formula & system & method & remark & result \\
\hline
ZrO2 + 18.8 at.% Y (cation basis), orthorhombic Pbca, antipolar, with 4.69% of O sites empty to balance the dopant charge & stress-free, one quasi-random Zr26Y6O61 cell & r2SCAN+rVV10 & not checked against measurements; the polar phase is strongly distorted; a more distorted form of the stress-free polar phase is lower; the antipolar phase is strongly distorted; a more distorted form of the stress-free antipolar phase is lower & energy referenced to the polar Pca21 structure -10.4 meV per formula unit \\
β-Si3N4(0001) with 6.0 OH and 6.0 NH per nm² & etch step (*N)2(*NH)SiF + H2O(g) → (*N)(*NH)SiF(OH) + *NH (H2O breaking the Si-N back bond (to *N)), 1.50 nm² cell & HSE06-D3(BJ)//r2SCAN+rVV10 & r2SCAN+rVV10 missed its lab check on barriers; a higher saddle may lie on the way; the saddle covers only a later part of the step; the saddle may be that of another motion; the surface is metastable, as it has a lower form & activation barrier relative to the adsorbed reactants 1.88 eV; ΔE‡ measured from the separated reactants 1.35 eV \\